[PBEsol ΔSCF on r2SCAN+rVV10 geometries] hydroxylated monoclinic HfO2(-111), with 2.3 terminal OH and 2.3 bridging OH per nm², surface Hf atom (bonded to 6 O, and to Cl of the adsorbate; 1.8 Å below the adsorbate-free surface's top heavy atom; one of 3 alike) beside reacted ZrCl4 (split into Cl3Zr (on Hf and O) and Cl (on Hf)), coverage 0.76 per nm² (remark: its lab check passed, but had no case like this; other products may be lower; less sure for a transition metal in a compound): Hf 4f7/2 core-level shift with respect to the substrate line = 0.08 eV